TaW<sub>3</sub>Mo<sub>2</sub> in #35 by PET-MAD-S 1.6 (machine-learned potential) (remark: without LO-TO splitting) => ω<sub>max</sub>(Γ) 212 cm⁻¹
Ra2LaMoO6 in Fm-3m, -1% biaxial strain in the (001) plane by r2SCAN => lowest zone-center optical phonon frequency (negative if imaginary) -43.78 cm⁻¹
ordered Sc<sub>0.25</sub>Ga<sub>0.25</sub>Al<sub>0.5</sub>N in #111 by PBEsol => static dielectric constant ε<sub>0</sub> 10.5
CsLiTe in P4/nmm by GW (G0W0@PBE) => theoretical lowest direct bandgap 3.536 eV
LiNbO3-type MgTiO<sub>3</sub>, -1.5% [0001] uniaxial strain by HSE06 => theoretical band gap 5.05 eV; vs expt.: unstrained MgTiO3 (R-3): band gap 3.7 eV (298 K)
ordered Sn<sub>0.5</sub>Ge<sub>0.5</sub>S<sub>0.5</sub>Te<sub>0.25</sub>Se<sub>0.25</sub> in #6 by LDA => m<sub>e</sub>* 0.26 m0
AlGa4InP4Sb2 in C2, #5 by vdW-DF3-opt1 => E<sub>f</sub> -0.25 eV atom⁻¹
YScF<sub>6</sub> in #225 by HSE06 => theoretical band gap 9.38 eV
NaIrF6 in R-3 by PBEsol (remark: doubtful: it relaxed to a cell whose proportions differ from the given one's by over 8%) => E<sub>f</sub> -1.88 eV atom⁻¹
Al<sub>2</sub>Se<sub>3</sub> in #44 by HSE06 => theoretical band gap 2.49 eV; vs expt.: Al2Se3 (defect wurtzite, P63mc): band gap 3.1 eV (300 K)
Ni<sub>2</sub>AuIn in #123 by vdW-DF3-opt2 (remark: doubtful) => average electron speed at the Fermi level 3.989 10⁵ m/s
Ba2SrCa7Mg2 in I4mm by PBEsol => cell volume per atom 41.1 Å³ per atom
TiTaWCu in #216 by PBEsol => cell volume per atom 15.3 Å³ per atom
RhPSe in #198 by PET-MAD-S 1.6 (machine-learned potential) => cell volume per atom 16.5 Å³ per atom
TaCo3S4 in P-43m, on the lattice of VCo3S4 by PBEsol => theoretical band gap 0.00 eV
SrAuSi<sub>3</sub> in #42 by HSE12+SOC => cell volume per atom 19.2 Å³ per atom
Rb<sub>2</sub>CdThSe<sub>4</sub> in #10 by PET-OMat-S (machine-learned potential) => E<sub>f</sub> -1.28 eV atom⁻¹
BSe in #42 by HSE06+D3 => lattice parameter along the a axis 3.219 Å, lattice parameter b 14.79 Å, length of lattice vector c 5.571 Å, calculated density 4.498 g/cc, average nearest-neighbor distance ⟨d<sub>NN</sub>⟩ 1.893 Å
Ti<sub>3</sub>TaN in #221 by r2SCAN (remark: without LO-TO splitting) => ω<sub>max</sub>(Γ) 578 cm⁻¹
Y2AgGe in Amm2, on the lattice of Y2AgSi by HSE06 => theoretical band gap 0.00 eV
BaAl<sub>2</sub>Te<sub>4</sub> in #97 by DD-RSH-CAM => theoretical band gap 2.52 eV
Cd<sub>2</sub>MnCl<sub>6</sub> in #162 by r2SCAN+rVV10 => maximum zone-centre vibrational frequency of the computational cell 235.7 cm⁻¹, maximum spin magnetic moment on a single atom 4.574 Bohr magnetons
Cd2HgSTe2 in Imm2 by LAK => theoretical band gap 0.61 eV
ordered Hg<sub>0.75</sub>Zn<sub>0.25</sub>Se in #160, biaxially strained by -1% in the (11-20) plane by r2SCAN+D4 => strain energy 1.365 meV atom⁻¹, direction-averaged in-plane stress σ<sub>ip</sub> (positive for tension) -0.796 GPa
Zr<sub>2</sub>CoSi<sub>2</sub> in #12, -2% [100] uniaxial strain by r2SCAN+SOC => N(E) within ~0.2 eV of E<sub>F</sub> 0.647 states/eV per atom
ordered AgInTe<sub>0.5</sub>S<sub>1.5</sub> in #5, fixed Ag<sub>2</sub>Ga<sub>2</sub>TeS<sub>3</sub> cell by r2SCAN => average nearest-neighbor distance ⟨d<sub>NN</sub>⟩ 2.460 Å, mean In-site bond distance (CN = 4) 2.493 Å
B<sub>2</sub>Al<sub>3</sub>N<sub>3</sub>P<sub>2</sub> in #160 by PET-OMAD-S (machine-learned potential) (remark: without LO-TO splitting) => ω<sub>max</sub>(Γ) 880 cm⁻¹
VMoC<sub>2</sub> in #160 by SevenNet-0 (machine-learned potential) => arithmetic mean of the Voigt and Reuss shear moduli 73.67 GPa, Young's modulus E in the Hill approximation 204.7 GPa, elastic tensor component C<sub>11</sub> 371.0 GPa, elastic tensor component C<sub>12</sub> 235.5 GPa, elastic tensor component C<sub>13</sub> 283.3 GPa, elastic tensor component C<sub>33</sub> 474.4 GPa
Ga<sub>7</sub>As<sub>4</sub>Sb<sub>3</sub> in #160, under 2 GPa by r2SCAN => volumetric change -3.005 %
FrAuS in #63 by PET-MAD-S 1.6+D3(BJ) (machine-learned potential) (remark: doubtful: it relaxed to a cell whose proportions differ from the given one's by over 8%) => lowest zone-center optical phonon frequency (negative if imaginary) 23.78 cm⁻¹
CaZn<sub>2</sub>WAs<sub>4</sub> in #121 by r2SCAN+SOC => cell volume per atom 25.4 Å³ per atom
HgGa<sub>4</sub>P<sub>4</sub>Se in #160, biaxially strained by -0.75% in the (0001) plane by HSE06 => cell volume per atom 21.6 Å³ per atom